Computed values

1. tetragonal Al2ScY (P4/mmm): vdW-DF-cx incompressibility 71 GPa
2. rhombohedral MoCu2Br6 (R-3): HSE03 maximum spin magnetic moment on a single atom 1.780 Bohr magnetons
3. monoclinic SnIrS4 (P2/m), two-dimensional crystal, thickness of 2 layers: r²SCAN+rVV10 electron affinity χ 5.3 eV
4. monoclinic RbSbO2(001) surface (C2/c), slab thickness = 9.3 Å: r2SCAN valence band maximum below the vacuum level 4.5 eV
5. rhombohedral TaLa2LiO6(11-20) surface (R-3), slab thickness = 11.3 Å: HSE06 (remark: doubtful: the cells may differ in a second way, such as a distortion that only some of them made, so their differences needn't come from the stated change) electron affinity χ 2.1 eV
6. pyroxene-type GaBiO3(001) surface, slab thickness = 9.9 Å: vdW-DF valence band maximum below the vacuum level 4.6 eV
7. monoclinic CaK2Br4(100) surface (C2/m), slab thickness = 18.3 Å: HSE06 valence band maximum below the vacuum level 6.7 eV
8. monoclinic PtRb4AsP (C2/m): WC (remark: doubtful: it includes the strain energy of another functional's geometry) formation energy per atom -0.4 eV/atom